4H-SiC, Br<sub>C</sub>, 4H, hexagonal carbon site, +3 charge state, electron-phonon scattering neglected, isotropic average
functional: HSE06 (partly with r2SCAN force constants) + T-matrix and Boltzmann transport
remark: the same calculation in r2SCAN missed its lab check on dopants that give free carriers; the defect's scattering is probably a little low; from a small supercell, whose images affect the defect strongly
critical defect density n<sub>c</sub> for a 10% loss of lattice thermal conductivity (LTC) at 300 K: 1.6e+18 per cm³
critical defect density n<sub>c</sub> for a 50% loss of lattice thermal conductivity (LTC) at 300 K: 4e+19 per cm³